| Compound | Space group | System | Functional | Remark | Result |
|---|---|---|---|---|---|
| a-InGaZnO4 (low density, 4.75 g/cc) | - | Zn atom (bonded to 4 O; 2.81 Å from the defect) at an O vacancy holding two H (charge 0; as two H on metals; the missing O was bonded to 1 Ga and 2 Zn; nearest metals Ga at 1.8 Å, Zn at 2.0 Å, Zn at 2.8 Å, In at 2.9 Å and Ga at 3.7 Å) | LAK on r²SCAN geometries | such values missed their lab check; a learned potential made the glass | ⁶⁷Zn NMR quadrupolar coupling parameter C_Q 27.2 MHz |
| Ta | Im-3m | under a constant hydrostatic pressure of 4 GPa, in shear on (112) along [-1-11], other stresses relaxed, stress and strain counted from the hydrostatic state | r2SCAN | - | true shear stress τ at γ = 1.4% 0.83 GPa; true shear stress τ at γ = 3.5% 2.12 GPa; true shear stress τ at γ = 7% 4.10 GPa; true shear stress τ at γ = 10.5% 5.60 GPa; true shear stress τ at γ = 14% 6.16 GPa |